First-principles data

Task: estimate the PBEsol result for MnP-type RuP.
Answer: average volume per atom 13 Å3/atom